According to r²SCAN, interstitial Tl in a-SiCN:H with 39 at.% H (charge state +1, averaged over the lowest-energy site in each cell) (remark: the glass is a bond-switching model) has a Bader charge of Tl of 0.71 e and a M_tot of 0 μB.

According to r2SCAN-D4//ωB97X-D3(BJ), the gas-phase dipolar dissociation e⁻ + AlBr3(CO) → AlBr3⁻ + CO⁺ + e⁻ (remark: not checked against measurements) has a thermochemical threshold at 0 K of 12.74 eV.

According to r2SCAN+rVV10, the reaction [C4H9S]* + Hf(NMe2)4 → NMe2* + [C4H9S]Hf(NMe2)3 (Hf(NMe2)4 = tetrakis(dimethylamido)hafnium) at a full inhibitor layer of butanethiol (bound by BuSH → C4H9S* + ½ H2; 5.6 per nm²) on bare TiN(100) (1.78 nm² cell) (remark: not checked against measurements; from a constrained structure, not a true saddle; its electronic state is in doubt; the reference layer relaxed to a lower form) has a ΔE‡ (from the adsorbed state) of 6.65 eV.

According to HSE06 (relaxed in HSE06), N on O's site in amorphous In-Ga-Zn oxide (In:Ga:Zn = 4:2:3) (Fermi level at the conduction band minimum, against ½N2 and ½O2) (remark: a learned potential made the glass; not checked against measurements, and a related check on crystals missed) has a σ(E_f) over sites, q = +1 of 0.31 eV, a σ(E_f) over sites, q = 0 of 0.22 eV and a σ(E_f) over sites, q = -1 of 0.32 eV.

At the HSE06-D3(BJ)//r2SCAN+rVV10 level, the reaction [C5H7O2]* + Mo(PhEt)2 → [C5H7O2]Mo(PhEt)* + PhEt (Mo(PhEt)2 = bis(ethylbenzene)molybdenum) at a full inhibitor layer of acetylacetone (enol) (bound by Hacac + OH* → C5H7O2* + H2O; 3.6 per nm²) on amorphous Al2O3 film surface with an areal OH density of 7.2/nm² (A = 1.11 nm² per cell) (remark: not checked against measurements; crowded by its periodic images; from a constrained structure, not a true saddle; one patch of a glass that a learned potential made; the slab has a lower form; the top may be a constrained point on the way into the layer; the true top may be higher) shows a ΔE‡ (from the adsorbed state) of 2.80 eV.

At the r2SCAN with semicore states level, an O atom (bonded to 1 In, 1 Ga and 1 Zn at 1.83 to 2.21 Å) in amorphous InGaZnO4 quenched at 3 K/ps (pristine, quenched model 7) (remark: such values missed their lab check; a learned potential made the glass) shows a ¹⁷O C_Q of 3.32 MHz.

According to scalar-relativistic LDA, the Xe–La pair (neutral atoms, isolated) (lowest-energy electronic solution found, vs. two non-interacting atoms) (remark: not checked against measurements) has a V(r = 1.4 Å) of 86.28 eV, a V(r = 1.5 Å) of 62.50 eV, a V(r = 1.6 Å) of 44.73 eV, a V(r = 1.8 Å) of 22.28 eV, a V(r = 2 Å) of 10.95 eV and a V(r = 2.2 Å) of 5.248 eV.

According to PBEsol ΔSCF on r2SCAN+rVV10 geometries, a C atom (in C8H11O2Si; bonded to H and 2 C; one of 5 alike) of the adsorbed product of the step N-H* + SiPh(OMe)3 → N-SiPh(OMe)2* + MeOH on NH2- and NH-covered beta-phase Si3N4(0001) (6.0 and 6.0 per nm², respectively) (θ = 0.67 nm⁻²) (remark: not checked against measurements; the product may have lower forms) has a core-level C 1s binding-energy shift (relative to C bonded to H and 2 C in gaseous SiPh(OMe)3, 1.39 and 1.40 Å from its heavy neighbours) of -1.10 eV.